DFT results

According to r2SCAN, an O atom (bonded to 1 In and 2 Zn; 2.91 Å from the defect) at interstitial H (charge -1; as H on metal; nearest metals Ga at 1.7 Å, Zn at 1.7 Å, Zn at 3.4 Å, In at 3.6 Å and Zn at 3.6 Å) in InGaZnO4 in a low-density amorphous state at 4.75 g/cm³ (remark: such values missed their lab check; a learned potential made the glass; usually not the lowest form at this charge) has a quadrupole coupling C_Q of ¹⁷O of 5.01 MHz and a field-gradient asymmetry η of 0.79.